crystal & symmetry & system & functional & remark & defect formation energy [eV] \\
\hline
intermetallic ZrTi$_{2}$Fe$_{3}$ & P4/mmm & neutral missing Fe atom (v$_{Fe}$) (next to 6 Fe, 4 Ti and 4 Zr), 54-atom cell, from the pure elements & DFT-r2SCAN & doubtful & 0.90 \\
rock-salt ScN & Fm-3m & neutral N vacancy, 32-atom cell, Sc-rich & DFT-r2SCAN & - & -0.37 \\
Hf3CN2 & P4/mmm & neutral N vacancy (site 1 of 3), 48-atom cell, from the pure elements & DFT-PBEsol & - & 3.65 \\
MgB$_{2}$F$_{8}$ & C2/m & neutral missing F atom (v$_{F}$) (site 1 of 3), 33-atom cell, from the pure elements & optPBE-vdW & doubtful: it includes the strain energy of another functional's geometry & 6.52 \\
AsSeCl & - & neutral As-on-Se antisite defect (As$_{Se}$) in a sheet, 36-atom cell, from the pure elements & DFT-PBEsol & - & 1.15 \\
ordered Sc$_{0.5}$Al$_{0.5}$N & P4mm & neutral missing Al atom (v$_{Al}$) (site 1 of 3), 48-atom cell, from the pure elements & DFT-HSE06 & doubtful: it includes the strain energy of another functional's geometry & 8.38 \\
intermetallic Ca$_{2}$CoIn$_{8}$ & P4/mmm & neutral missing In atom (v$_{In}$) (site 1 of 3), 33-atom cell, from the pure elements & PET-OMAD-S (machine-learned potential) & - & 0.87 \\
InAl4As3Sb2 & Cm & neutral In-on-As antisite (site 2 of 3), 30-atom cell, from the pure elements & DFT-HSE06 & doubtful: it includes the strain energy of another functional's geometry & 3.69 \\
GaBAs$_{2}$ & P3m1 & neutral missing As atom (v$_{As}$) (next to 1 B and 3 Ga), 36-atom cell, from the pure elements & rMS-RPBEl & - & 1.26 \\
magnesium cadmium tin oxide (Mg$_{3}$CdSn$_{2}$O$_{6}$) & Pm & neutral missing Mg atom (v$_{Mg}$) (site 1 of 3), 24-atom cell, from the pure elements & r²SCAN+D3(BJ) & - & 3.69 \\
intermetallic MnPd$_{5}$Bi & P4/mmm & neutral Mn-on-Pd antisite defect (Mn$_{Pd}$) (10-fold site), 28-atom cell, from the pure elements & OFR2 & doubtful: it includes the strain energy of another functional's geometry & 0.50 \\
NiAsO2 & P1 & neutral O vacancy (site 1 of 4), 32-atom cell, from the pure elements & DFT-r2SCAN & not the ground state & 3.07 \\
barium zirconium oxide (Ba$_{2}$Zr$_{6}$O$_{13}$) & C2/m & neutral Ba-on-Zr antisite defect (Ba$_{Zr}$) (site 2 of 3), 42-atom cell, from the pure elements & r²SCAN+rVV10 & - & -0.35 \\
hafnium tantalum niobium nitride (Hf$_{3}$Ta$_{2}$NbN$_{6}$) & P3m1 & neutral Nb-on-Hf antisite defect (Nb$_{Hf}$) (site 2 of 3), 48-atom cell, from the pure elements & PET-MAD-S 1.6 (machine-learned potential) & - & 0.97 \\
NaZr$_{2}$AsTe$_{2}$ & R-3m & neutral native Te interstitial (Te$_{i}$), 24-atom cell, from the pure elements & rev-vdW-DF2 & doubtful: it includes the strain energy of another functional's geometry & 2.63 \\
MgCu$_{2}$P$_{2}$O$_{8}$ & P1 & neutral missing Cu atom (v$_{Cu}$) (site 2 of 2), 26-atom cell, from the pure elements & AM05 & doubtful: it includes the strain energy of another functional's geometry & 2.33 \\
hafnium niobium sulfide (Hf$_{3}$NbS$_{8}$) & P-3m1 & neutral native Nb interstitial (Nb$_{i}$), 36-atom cell, from the pure elements & rVV10 & doubtful: the cells may differ in a second way, such as a distortion that only some of them made, so their differences needn't come from the stated change & -1.19 \\
C15 LuRh2 & Fd-3m & neutral N interstitial, 24-atom cell, Lu-rich & DFT-r2SCAN & - & 0.89 \\
Zr$_{8}$C$_{3}$N$_{4}$ & C2/m & neutral missing C atom (v$_{C}$) (site 1 of 2), 30-atom cell, from the pure elements & DFT-PBEsol & - & 1.84 \\
GaAlAsSb & P3m1 & neutral Al vacancy (next to 3 As and 1 Sb), 36-atom cell, from the pure elements & AM05 & doubtful: it includes the strain energy of another functional's geometry & 2.85 \\
GeSi2C2Sn & P63mc & neutral Sn-on-Ge antisite, 36-atom cell, from the pure elements & r²SCAN+SOC & doubtful: it includes the strain energy of another functional's geometry & 1.65 \\
HfNbCN & P3m1 & neutral missing Hf atom (v$_{Hf}$) (next to 6 N), 32-atom cell, from the pure elements & DFT-r2SCAN & - & 3.62 \\
Zr4MoIr3 & I4/mmm & neutral Zr vacancy, 32-atom cell, from the pure elements & r²SCAN+D3(BJ)-ATM & doubtful & 3.95 \\
Ta3NbW2Ru2 & Pmm2 & neutral Ru vacancy, 32-atom cell, from the pure elements & r²SCAN+SOC & doubtful: it includes the strain energy of another functional's geometry & 2.74 \\
ruthenium platinum palladium silicide (Ru$_{3}$PtPd$_{2}$Si$_{3}$) & Pm & neutral missing Pt atom (v$_{Pt}$), 36-atom cell, from the pure elements & r²SCAN+rVV10 & - & 1.68 \\
AlPS4 & C2/m & neutral S vacancy (3-fold site), 48-atom cell, from the pure elements & SevenNet-l3i5+D3(BJ) (machine-learned potential) & - & 1.44 \\
Sr$_{2}$MnGe$_{2}$O$_{7}$ & P-42$_{1}$m & neutral missing O atom (v$_{O}$) (site 3 of 3), 48-atom cell, from the pure elements & r²SCAN+rVV10 & doubtful: it includes the strain energy of another functional's geometry & 3.78 \\
intermetallic SrCo$_{2}$Ga$_{5}$ & Immm & neutral Co-on-Ga antisite defect (Co$_{Ga}$) (8-fold site), 32-atom cell, from the pure elements & DFT-r2SCAN & doubtful & 0.98 \\
Hf3Zr2S9Se & P3m1 & neutral Zr vacancy (site 2 of 2), 45-atom cell, from the pure elements & HSE06+D3(BJ) & doubtful: it includes the strain energy of another functional's geometry & 7.78 \\
titanium silver sulfide (Ti$_{3}$Ag$_{3}$S$_{8}$) & R-3m & neutral missing Ag atom (v$_{Ag}$) (6-fold site), 28-atom cell, from the pure elements & DFT-HSE06 & doubtful: it includes the strain energy of another functional's geometry & 0.70 \\
Ir2BiO6 & P-31m & neutral Bi interstitial, 27-atom cell, from the pure elements & optPBE-vdW & not the ground state; doubtful: it includes the strain energy of another functional's geometry & 2.56 \\
calcium tantalum platinum silicide (Ca$_{2}$TaPt$_{3}$Si$_{4}$) & P-4m2 & neutral missing Ta atom (v$_{Ta}$), 40-atom cell, from the pure elements & DFT-PBEsol & - & 1.52 \\